DFT results

Task: estimate the strained cells' stresses (r²SCAN+rVV10) result for AgCuAsP3 (P21/c) (temperature: 600, bands: hse06, carriers: holes, doping: 19).
Answer: longitudinal modulus M passed to AMSET 142 GPa

Task: estimate the strained cells' stresses (r²SCAN+rVV10) result for Bi4Se3S3 (Pmc21).
Answer: longitudinal modulus M passed to AMSET 58 GPa

Task: estimate the strained cells' stresses (r²SCAN+rVV10) result for SiS (silicon monosulfide) (Cmc21).
Answer: longitudinal modulus M passed to AMSET 61 GPa

Q: What does strained cells' stresses (r²SCAN+rVV10) give for Sc2TeSe2 (Immm)?
A: The longitudinal modulus M passed to AMSET is 91 GPa.